{"compound": "trigonal CuNiAlF₆", "space_group": "P3̄1c", "method": "r2SCAN+U", "⟨V_Bader⟩(Cu) [Å^3]": 12.7, "⟨V_Bader⟩(Ni) [Å^3]": 9.1, "⟨V_Bader⟩(Al) [Å^3]": 3.0, "⟨V_Bader⟩(F) [Å^3]": 13.0}
{"compound": "orthorhombic CsH₂PO₂", "space_group": "Pnma", "method": "DFT-r2SCAN", "⟨V_Bader⟩(Cs) [Å^3]": 37.6, "⟨V_Bader⟩(H) [Å^3]": 12.5, "⟨V_Bader⟩(P) [Å^3]": 5.1, "⟨V_Bader⟩(O) [Å^3]": 21.1}
{"compound": "monoclinic NaCuPO₄", "space_group": "P2₁/c", "method": "r2SCAN+U", "⟨V_Bader⟩(Na) [Å^3]": 7.8, "⟨V_Bader⟩(Cu) [Å^3]": 10.1, "⟨V_Bader⟩(P) [Å^3]": 2.8, "⟨V_Bader⟩(O) [Å^3]": 14.0}
{"compound": "hexagonal SmPdCd", "space_group": "P6̄2m", "method": "DFT-r2SCAN", "⟨V_Bader⟩(Sm) [Å^3]": 19.6, "⟨V_Bader⟩(Pd) [Å^3]": 24.6, "⟨V_Bader⟩(Cd) [Å^3]": 22.6}
{"compound": "orthorhombic Ca₂PtB₁₀", "space_group": "Pbam", "method": "DFT-r2SCAN", "⟨V_Bader⟩(Ca) [Å^3]": 12.4, "⟨V_Bader⟩(Pt) [Å^3]": 19.6, "⟨V_Bader⟩(B) [Å^3]": 9.3}
{"compound": "monoclinic ScMnZn₁₁", "space_group": "C2/m", "method": "DFT-r2SCAN", "⟨V_Bader⟩(Sc) [Å^3]": 12.7, "⟨V_Bader⟩(Mn) [Å^3]": 13.1, "⟨V_Bader⟩(Zn) [Å^3]": 15.2}
{"compound": "trigonal BaYAgF₆", "space_group": "P3̄1c", "method": "DFT-r2SCAN", "⟨V_Bader⟩(Ag) [Å^3]": 20.8, "⟨V_Bader⟩(Ba) [Å^3]": 27.0, "⟨V_Bader⟩(Y) [Å^3]": 12.3, "⟨V_Bader⟩(F) [Å^3]": 18.2}
{"compound": "tetragonal Sc₂Co₅GeB₂", "space_group": "P4/mbm", "method": "DFT-r2SCAN", "⟨V_Bader⟩(Sc) [Å^3]": 9.3, "⟨V_Bader⟩(Co) [Å^3]": 12.1, "⟨V_Bader⟩(Ge) [Å^3]": 14.7, "⟨V_Bader⟩(B) [Å^3]": 8.3}
{"compound": "monoclinic C₆H₁₆I₄N₂Pb", "space_group": "P2₁/c", "method": "r2SCAN+rVV10", "⟨V_Bader⟩(N) [Å^3]": 13.4, "⟨V_Bader⟩(H) [Å^3]": 5.5, "⟨V_Bader⟩(Pb) [Å^3]": 26.8, "⟨V_Bader⟩(C) [Å^3]": 10.6, "⟨V_Bader⟩(I) [Å^3]": 53.5}
{"compound": "orthorhombic CsMoO₂(PO₄)", "space_group": "Fddd", "method": "DFT-r2SCAN", "⟨V_Bader⟩(Cs) [Å^3]": 34.0, "⟨V_Bader⟩(Mo) [Å^3]": 9.0, "⟨V_Bader⟩(P) [Å^3]": 2.8, "⟨V_Bader⟩(O) [Å^3]": 15.4}
{"compound": "triclinic C₁₀H₁₂N₄O₅", "space_group": "P1̄", "method": "r2SCAN+rVV10", "⟨V_Bader⟩(C) [Å^3]": 8.0, "⟨V_Bader⟩(H) [Å^3]": 3.6, "⟨V_Bader⟩(O) [Å^3]": 17.0, "⟨V_Bader⟩(N) [Å^3]": 13.5}
{"compound": "hexagonal Mg₃Rh₂PdIn₃", "space_group": "P6̄2m", "method": "DFT-r2SCAN", "⟨V_Bader⟩(Mg) [Å^3]": 6.0, "⟨V_Bader⟩(Rh) [Å^3]": 23.9, "⟨V_Bader⟩(Pd) [Å^3]": 28.3, "⟨V_Bader⟩(In) [Å^3]": 21.8}